First-principles data

single Co atom on freestanding 1T-TiS2 monolayer with one S vacancy in the top S layer, in its most strongly bound position | r2SCAN+rVV10 | atom height above the monolayer mid-plane -1.38 Å | Bader charge of Co 0.08 e | shortest Co-S distance 2.08 Å | shortest Co-Ti distance 2.54 Å
reactant complex of the gas-phase abstraction Ru(CH3)Cp(CO)2 + H → Ru(CH2)Cp(CO)2 + H2, in the doublet electronic state | ωB97X-D3(BJ) | S_rel (298 K, 1 bar, separated reactants as zero) -65.1 J/(mol K) | net charge of the first reactant fragment from Hirshfeld population analysis -0.01 e | α minus β electron population on the first reactant's atoms 0.02